DFT results

## GaIn4PSb4 (Cm), -1% isotropic strain within the (010) plane
PBE results
longest distance from Sb to its first shell of neighbours: 2.864 Å
strain normal to the (010) plane: 0.674 %

## Al2AsSb (Cm), +1.6% biaxial strain in the (100) plane
PBEsol results
longest distance from Sb to its first shell of neighbours: 2.683 Å
strain normal to the (100) plane: -0.861 %

## SnGeSb4Se8 (Cm), +1% uniaxial strain along [100]
PBE results
longest distance from Sb to its first shell of neighbours: 3.444 Å
mean transverse strain: -0.330 %

## Ga2Al3Sb5 (Cm), -4.5% biaxial strain in the (001) plane
PBE results
longest distance from Sb to its first shell of neighbours: 2.681 Å
strain normal to the (001) plane: 3.529 %